[PBEsol+DMFT] monoclinic Ni₈Pt₃Fe (P2/m, #10): largest screened d-shell local moment in the paramagnetic phase = 2.644 μB, instantaneous d-shell moment (maximum over sites) = 2.854 μB
[PBEsol+DMFT] cubic Fe₆Hf₂B (Fm-3m, #225): largest screened d-shell local moment in the paramagnetic phase = 0.801 μB, instantaneous d-shell moment (maximum over sites) = 1.905 μB, ratio of the quasiparticle effective mass to the band mass = 1.920
[PBEsol+DMFT] hexagonal AlNb₂N (P6₃/mmc, #194): largest screened d-shell local moment in the paramagnetic phase = 0.000 μB, instantaneous d-shell moment (maximum over sites) = 1.692 μB, ratio of the quasiparticle effective mass to the band mass = 1.101
[PBEsol+DMFT] Nb4W2CoNi (R-3m): largest screened d-shell local moment in the paramagnetic phase = 0.662 μB, instantaneous d-shell moment (maximum over sites) = 1.735 μB, ratio of the quasiparticle effective mass to the band mass = 1.532
[PBEsol+DMFT] LaNi2AsN (Cmcm), +3% shear strain between [001] and [010]: largest screened d-shell local moment in the paramagnetic phase = 0.117 μB, instantaneous d-shell moment (maximum over sites) = 1.057 μB, ratio of the quasiparticle effective mass to the band mass = 1.412
[PBEsol+DMFT] Cr4ZrSe8 (P-3m1), +2.25% biaxial strain in the (0001) plane: largest screened d-shell local moment in the paramagnetic phase = 3.107 μB, instantaneous d-shell moment (maximum over sites) = 3.356 μB
[PBEsol+DMFT] Mg2RhIn (Cmcm): largest screened d-shell local moment in the paramagnetic phase = 0.042 μB, instantaneous d-shell moment (maximum over sites) = 1.032 μB, ratio of the quasiparticle effective mass to the band mass = 1.057
[PBEsol+DMFT] orthorhombic Re₃TaTi (Fmm2, #42), at 10 GPa: largest screened d-shell local moment in the paramagnetic phase = 0.063 μB, instantaneous d-shell moment (maximum over sites) = 1.594 μB, ratio of the quasiparticle effective mass to the band mass = 1.023
[PBEsol+DMFT] Mg7FeO8 (P4/mmm): largest screened d-shell local moment in the paramagnetic phase = 3.838 μB, instantaneous d-shell moment (maximum over sites) = 3.858 μB
[PBEsol+DMFT] cubic CoMo₂Ge (F-43m, #216), on the lattice of Fe2CoGe: largest screened d-shell local moment in the paramagnetic phase = 0.283 μB, instantaneous d-shell moment (maximum over sites) = 1.689 μB, ratio of the quasiparticle effective mass to the band mass = 1.311
[PBEsol+DMFT] ScMnGe (Pnma): largest screened d-shell local moment in the paramagnetic phase = 2.372 μB, instantaneous d-shell moment (maximum over sites) = 2.913 μB
[PBEsol+DMFT] FeCo3Ni4 (Immm), -0.8% biaxial strain in the (100) plane: largest screened d-shell local moment in the paramagnetic phase = 2.203 μB, instantaneous d-shell moment (maximum over sites) = 2.576 μB
[PBEsol+DMFT] RuCo3Ni (Imm2): largest screened d-shell local moment in the paramagnetic phase = 0.803 μB, instantaneous d-shell moment (maximum over sites) = 1.621 μB, ratio of the quasiparticle effective mass to the band mass = 1.940
[PBEsol+DMFT] cubic Mn₇CaO₁₂ (Im-3, #204) (remark: not the ground state): largest screened d-shell local moment in the paramagnetic phase = 3.952 μB, instantaneous d-shell moment (maximum over sites) = 4.032 μB
[PBEsol+DMFT] tetragonal Cd₂Zn₄Ru (I4/mmm, #139): largest screened d-shell local moment in the paramagnetic phase = 0.103 μB, instantaneous d-shell moment (maximum over sites) = 1.330 μB, ratio of the quasiparticle effective mass to the band mass = 1.083
[PBEsol+DMFT] tetragonal Co₃V (I4/mmm, #139), on the lattice of VPd3: largest screened d-shell local moment in the paramagnetic phase = 1.235 μB, instantaneous d-shell moment (maximum over sites) = 2.220 μB, ratio of the quasiparticle effective mass to the band mass = 3.692
[PBEsol+DMFT] rhombohedral BiCrSe₂ (R-3m, #166), on the lattice of CrBiS2: largest screened d-shell local moment in the paramagnetic phase = 3.050 μB, instantaneous d-shell moment (maximum over sites) = 3.293 μB
[PBEsol+DMFT] orthorhombic Mn₃B₄ (Immm, #71), +2% biaxial strain in the (010) plane, other dimensions held: largest screened d-shell local moment in the paramagnetic phase = 1.380 μB, instantaneous d-shell moment (maximum over sites) = 2.286 μB, ratio of the quasiparticle effective mass to the band mass = 3.526
[PBEsol+DMFT] FePt6Ni (P4/mmm), +4.5% biaxial strain in the (001) plane: largest screened d-shell local moment in the paramagnetic phase = 2.801 μB, instantaneous d-shell moment (maximum over sites) = 2.959 μB
[PBEsol+DMFT] hexagonal CuCr₃ (P6₃/mmc, #194): largest screened d-shell local moment in the paramagnetic phase = 0.268 μB, instantaneous d-shell moment (maximum over sites) = 2.007 μB, ratio of the quasiparticle effective mass to the band mass = 1.309
[PBEsol+DMFT] tetragonal Al₄CoIr₅ (P4/mmm, #123): largest screened d-shell local moment in the paramagnetic phase = 1.830 μB, instantaneous d-shell moment (maximum over sites) = 2.015 μB
[PBEsol+DMFT] Co4PtFe4 (I4/mmm): largest screened d-shell local moment in the paramagnetic phase = 1.736 μB, instantaneous d-shell moment (maximum over sites) = 2.369 μB, ratio of the quasiparticle effective mass to the band mass = 3.083
[PBEsol+DMFT] monoclinic Cu₇Ni₃ (C2/m, #12): largest screened d-shell local moment in the paramagnetic phase = 0.198 μB, instantaneous d-shell moment (maximum over sites) = 0.975 μB, ratio of the quasiparticle effective mass to the band mass = 1.506
[PBEsol+DMFT] orthorhombic Mn₄TiTaB₂ (Amm2, #38), +1.6% uniaxial strain along [100]: largest screened d-shell local moment in the paramagnetic phase = 0.432 μB, instantaneous d-shell moment (maximum over sites) = 1.969 μB, ratio of the quasiparticle effective mass to the band mass = 1.451
[PBEsol+DMFT] rhombohedral FeCr₃Mo₂ (R-3m, #166): largest screened d-shell local moment in the paramagnetic phase = 0.525 μB, instantaneous d-shell moment (maximum over sites) = 1.947 μB, ratio of the quasiparticle effective mass to the band mass = 1.325
[PBEsol+DMFT] tetragonal Pd₁₂Mn₃Ta (P4/mmm, #123): largest screened d-shell local moment in the paramagnetic phase = 4.151 μB, instantaneous d-shell moment (maximum over sites) = 4.225 μB
[PBEsol+DMFT] 1T-Nb₂CS₂, at 1 GPa: largest screened d-shell local moment in the paramagnetic phase = 0.065 μB, instantaneous d-shell moment (maximum over sites) = 1.660 μB, ratio of the quasiparticle effective mass to the band mass = 1.045
[PBEsol+DMFT] monoclinic Fe₂VS₄ (Cm, #8) (remark: doubtful: the result may owe much to the strain of another method's geometry): largest screened d-shell local moment in the paramagnetic phase = 0.443 μB, instantaneous d-shell moment (maximum over sites) = 1.871 μB, ratio of the quasiparticle effective mass to the band mass = 1.566
[PBEsol+DMFT] rhombohedral RhMgCa₂O₆ (R-3, #148), -1.2% biaxial strain in the (0001) plane (remark: not the ground state): largest screened d-shell local moment in the paramagnetic phase = 1.433 μB, instantaneous d-shell moment (maximum over sites) = 2.010 μB
[PBEsol+DMFT] orthorhombic NiBa₄SbO₈ (Cmmm, #65): largest screened d-shell local moment in the paramagnetic phase = 1.051 μB, instantaneous d-shell moment (maximum over sites) = 1.390 μB
[PBEsol+DMFT] Ca2CrO4 (I4/mmm), +1.5% shear strain between [110] and [001]: largest screened d-shell local moment in the paramagnetic phase = 1.744 μB, instantaneous d-shell moment (maximum over sites) = 2.282 μB, ratio of the quasiparticle effective mass to the band mass = 3.476
[PBEsol+DMFT] rhombohedral NiIn₂Co₅ (R3m, #160): largest screened d-shell local moment in the paramagnetic phase = 1.189 μB, instantaneous d-shell moment (maximum over sites) = 1.745 μB, ratio of the quasiparticle effective mass to the band mass = 2.645